Calculations on a recoiling Sb atom in Sb2Te3 (tetradymite structure, PKA bonded to 6 Te, 140-atom supercell at 0 K, r2SCAN+rVV10 lattice, recoil about 3° off a bond axis, pointing toward that neighbour, 3° from the nearest bond direction, 54° from the c axis, impact parameter 0.1 Å with the Te atom 3.0 Å ahead, single trajectory at 14.3 eV recoil energy) with r2SCAN molecular dynamics yield a t(E_pot,max) of 255.3 fs, a distance between the recoiling atom and its original site at the time of maximum PE of 0.14 Å, a minimum Sb–Sb pair separation r_min attained in the simulation box of 3.20 Å, a shortest Sb-Te interatomic distance in the supercell during the trajectory of 2.00 Å and a minimum Te–Te pair separation r_min attained in the simulation box of 2.13 Å.
Calculations on a recoiling As atom in ordered In0.5Ga0.5As (CuAu-ordered zinc blende, struck atom bonded to 2 Ga and 2 In, 144-atom supercell at 0 K, kick along [-1 0.89 0.53], 12° off the nearest bond, aimed 0.5 Å wide of the Ga atom 2.4 Å ahead, single trajectory following a 10.9 eV recoil) with r2SCAN molecular dynamics yield a t(E_pot,max) of 222.3 fs, a distance between the recoiling atom and its original site at the time of maximum PE of 0.62 Å, a minimum As–As pair separation r_min attained in the simulation box of 3.11 Å, a shortest As-Ga interatomic distance in the supercell during the trajectory of 1.78 Å, a shortest As-In interatomic distance in the supercell during the trajectory of 2.27 Å and a minimum Ga–Ga pair separation r_min attained in the simulation box of 2.68 Å.
With r2SCAN molecular dynamics, we obtain for a recoiling O atom in InGaZnO4 (layered, Ga/Zn-ordered structure, axes b < a < c, bonded to 3 In and 1 Zn, 182-atom cell at 0 K, kicked about 3° off [-100], 30° from pointing at a bonded neighbour, on a line that passes 1.1 Å from the In atom 1.9 Å ahead, one trajectory after a recoil of 17.2 eV) (remark: may be off, as a trajectory didn't conserve energy well) a t(E_pot,max) of 84.3 fs, a distance between the recoiling atom and its original site at the time of maximum PE of 2.75 Å, a minimum Ga–Ga pair separation r_min attained in the simulation box of 2.96 Å, a shortest Ga-In interatomic distance in the supercell during the trajectory of 3.07 Å, a shortest Ga-O interatomic distance in the supercell during the trajectory of 1.64 Å and a shortest Ga-Zn interatomic distance in the supercell during the trajectory of 2.83 Å.